Calculated properties

At the r2SCAN meta-GGA level, Al replacing Ge in Ge₂SnZr₅ in Fmmm (1/8 substitution) shows a density of states N(E) averaged over approximately E_F ± 0.4 eV of 0.908 states/eV per atom.
At the DFT (PBEsol) level, a neutral interstitial O atom in Pd₄Sb₃SnSr₂ in P-4m2 (cell size N_atoms = 30) shows a density of states N(E) averaged over approximately E_F ± 0.4 eV of 0.451 states/eV per atom.
According to r2SCAN meta-GGA, Ag substituting for Ni (5-fold site) in Sr2MnNi3Ge4 in C222 (1 in 9) has a density of states N(E) averaged over approximately E_F ± 0.4 eV of 0.536 states/eV per atom, a spin polarisation of the electronic states near the Fermi level of 2.26 %, a net spin magnetisation per cell of 10.12 μB and a largest atomic spin magnetic moment of 3.770 μB.
At the BLYP level, IrSn in P-3m1 shows a density of states N(E) averaged over approximately E_F ± 0.4 eV of 0.418 states/eV per atom.
At the DFT-LDA level, a neutral vacancy on the Ge sublattice in Co₂GeLa₅ in Fmmm (cell size N_atoms = 32) shows a density of states N(E) averaged over approximately E_F ± 0.4 eV of 0.989 states/eV per atom.
According to r2SCAN meta-GGA, AgCuNiSn in Ama2 has a density of states N(E) averaged over approximately E_F ± 0.4 eV of 0.411 states/eV per atom.
At the MS2 level, K replacing La in As₂LaMg₂ in P-3m1 (1/9 substitution) shows a density of states N(E) averaged over approximately E_F ± 0.4 eV of 0.302 states/eV per atom.
At the r2SCAN+rVV10 level, Hg₈TaZr₇ in Fmmm (near configuration) shows a density of states N(E) averaged over approximately E_F ± 0.4 eV of 0.837 states/eV per atom.
According to OFR2, a neutral O interstitial in Sn4GeSi9 in Cm (42-atom cell) (remark: doubtful: a reported test of magnetic order or of stability may not show what is said of it) has a density of states N(E) averaged over approximately E_F ± 0.4 eV of 0.122 states/eV per atom.
At the vdW-DF3-opt2 level, Bi₂PtSe in R-3m shows a density of states N(E) averaged over approximately E_F ± 0.4 eV of 0.484 states/eV per atom.
According to DFT (PBEsol), CoMo₅Ta₆ in Immm has a density of states N(E) averaged over approximately E_F ± 0.4 eV of 0.631 states/eV per atom, a G_H of 105.0 GPa, an E_Hill of 275.6 GPa, a Poisson's ratio ν_H in the Hill approximation of 0.312, a longitudinal wave speed c_L in a polycrystal of 5.221 km s⁻¹ and a transverse elastic wave velocity in the polycrystal of 2.727 km s⁻¹.
According to DFT (PBEsol), Ba replacing La (12-fold site) in Cu₃La₃Pd in C2 (1/15 substitution) has a density of states N(E) averaged over approximately E_F ± 0.4 eV of 0.840 states/eV per atom.